{"formula": "subsurface F_i in Mo3Si(110) (Si termination)", "case": "1.5 F atoms/nm², most stable site 2.15 to 4.3 Å deep", "xc": "r2SCAN+rVV10 on rescaled rev-vdW-DF2 geometries", "remark": "the same calculation in rev-vdW-DF2 missed its lab check on pure metals", "fluorine incorporation energy for μ_F = E(HF) − ½ E(H2) (gas-phase references, negative if exothermic) [eV]": 4.25, "energy relative to the F adatom [eV]": 5.47}
{"formula": "boron interstitial in the subsurface region of Pt(111)", "case": "2.1 B atoms/nm², most stable site 2.15 to 4.3 Å deep", "xc": "rev-vdW-DF2", "remark": "this method missed its lab check on pure metals", "B absorption energy E_abs referenced to gas-phase BH3 − 3/2 H2 (negative values are exothermic) [eV]": -1.40, "energy relative to the B adatom [eV]": 0.21}
{"formula": "subsurface interstitial N under the Al-terminated Al3Ta(110) surface", "case": "1.4 N atoms/nm², most stable site up to 2.15 Å deep", "xc": "r2SCAN+rVV10 on rescaled rev-vdW-DF2 geometries", "remark": "the same calculation in rev-vdW-DF2 missed its lab check on pure metals", "N absorption energy E_abs referenced to gas-phase NH3 − 3/2 H2 (negative values are exothermic) [eV]": 1.24, "energy relative to the N adatom [eV]": 1.13}
{"formula": "subsurface interstitial H under the Si-terminated TaSi2(10-12) surface", "case": "1.0 H atoms/nm², most stable site up to 2.15 Å deep", "xc": "BEEF-vdW on rescaled rev-vdW-DF2 geometries", "remark": "the same calculation in rev-vdW-DF2 missed its lab check on pure metals", "E_abs(H) vs. ½ H2(g) (exothermic if < 0) [eV]": 0.70, "energy relative to the H adatom [eV]": 0.92}
{"formula": "subsurface H_i in Al3Ti(110) (Al termination)", "case": "1.4 H atoms/nm², most stable site 2.15 to 4.3 Å deep", "xc": "rev-vdW-DF2", "remark": "this method missed its lab check on pure metals", "E_abs(H) vs. ½ H2(g) (exothermic if < 0) [eV]": 0.08, "energy relative to the H adatom [eV]": 0.23}
{"formula": "oxygen interstitial in the subsurface region of Al(111)", "case": "2.0 O atoms/nm², most stable site 2.15 to 4.3 Å deep", "xc": "RPBE on rescaled rev-vdW-DF2 geometries", "remark": "the same calculation in rev-vdW-DF2 missed its lab check on pure metals", "O incorporation energy referenced to gaseous H2O minus H2 (negative means exothermic) [eV]": -0.68, "energy relative to the O adatom [eV]": 0.90}
{"formula": "subsurface interstitial N under the Mo(111) surface", "case": "1.9 N atoms/nm², most stable site 2.15 to 4.3 Å deep", "xc": "rev-vdW-DF2", "remark": "this method missed its lab check on pure metals", "N absorption energy E_abs referenced to gas-phase NH3 − 3/2 H2 (negative values are exothermic) [eV]": 0.87, "energy relative to the N adatom [eV]": 1.60}
{"formula": "oxygen interstitial in the subsurface region of Ru(0001)", "case": "1.7 O atoms/nm², most stable site 2.15 to 4.3 Å deep", "xc": "RPBE on rescaled rev-vdW-DF2 geometries", "remark": "the same calculation in rev-vdW-DF2 missed its lab check on pure metals", "O incorporation energy referenced to gaseous H2O minus H2 (negative means exothermic) [eV]": 4.04, "energy relative to the O adatom [eV]": 4.28}
{"formula": "carbon interstitial in the subsurface region of Rh(111)", "case": "1.8 C atoms/nm², most stable site up to 2.15 Å deep", "xc": "rev-vdW-DF2", "remark": "this method missed its lab check on pure metals", "E_abs(C) relative to gas-phase CH4 minus 2 H2 (negative = energetically favorable) [eV]": 1.63, "energy relative to the C adatom [eV]": 0.25}
{"formula": "F at a subsurface interstitial site of the Al/Sc-terminated Al3Sc(111) surface", "case": "1.1 F atoms/nm², most stable site up to 2.15 Å deep", "xc": "rev-vdW-DF2", "remark": "this method missed its lab check on pure metals", "fluorine incorporation energy for μ_F = E(HF) − ½ E(H2) (gas-phase references, negative if exothermic) [eV]": 0.04, "energy relative to the F adatom [eV]": 1.84}
{"formula": "interstitial phosphorus just below the silicon-terminated (111) surface of C54-phase TiSi2", "case": "axes a < b < c, 1.5 P atoms/nm², most stable site up to 2.15 Å deep", "xc": "BEEF-vdW on rescaled rev-vdW-DF2 geometries", "remark": "the same calculation in rev-vdW-DF2 missed its lab check on pure metals; the clean surface is partly reconstructed; a host atom moved far off its site; metastable, as a structure with a displaced host atom lies over 1 eV lower", "P absorption energy E_abs referenced to gas-phase PH3 − 3/2 H2 (negative values are exothermic) [eV]": 1.51, "energy relative to the P adatom [eV]": 2.29}
{"formula": "C at a subsurface interstitial site of the Co/Si-terminated CoSi(100) surface", "case": "1.3 C atoms/nm², most stable site up to 2.15 Å deep", "xc": "RPBE on rescaled rev-vdW-DF2 geometries", "remark": "the same calculation in rev-vdW-DF2 missed its lab check on pure metals; the clean slab may be magnetic", "E_abs(C) relative to gas-phase CH4 minus 2 H2 (negative = energetically favorable) [eV]": 3.73}